Computed values

Crystal	Symmetry	System	Functional	Remark	Result
HfZrO4	Pc	F on O's site next to interstitial H, polar orthorhombic phase, Hf and Zr in alternate (001) planes, charge -2, on the O site with 2 Zr at 2.04 to 2.16 Å and 1 Hf at 2.13 Å	r²SCAN	such values missed their lab check, which had only other elements	initial-state Zr 3d core-level shift ΔEB with respect to the perfect crystal for the atom at 1.8 Å from the defect centre -1.17 eV; initial-state Zr 3d core-level shift ΔEB with respect to the perfect crystal for the atom at 2.6 Å from the defect centre -0.06 eV; initial-state Hf 4f core-level shift ΔEB with respect to the perfect crystal for the atom at 2.7 Å from the defect centre 0.06 eV; initial-state Hf 4f core-level shift ΔEB with respect to the perfect crystal for the atom at 2.8 Å from the defect centre -0.14 eV; initial-state Zr 3d core-level shift ΔEB with respect to the perfect crystal for the atom at 2.9 Å from the defect centre -0.77 eV; initial-state Hf 4f core-level shift ΔEB with respect to the perfect crystal for the atom at 4.1 Å from the defect centre -0.90 eV
monoclinic ZrO2	P21/c	C on O's site next to Ge on Zr's site, charge +2, on the O site with 3 Zr at 2.05 to 2.16 Å	r²SCAN	such values missed their lab check, which had only other elements	initial-state Zr 3d core-level shift ΔEB with respect to the perfect crystal for the atom at 3.1 Å from the defect centre 0.30 eV; initial-state Zr 3d core-level shift ΔEB with respect to the perfect crystal for the atom at 3.3 Å from the defect centre 0.47 eV; initial-state Zr 3d core-level shift ΔEB with respect to the perfect crystal for the atom at 3.4 Å from the defect centre 0.49 eV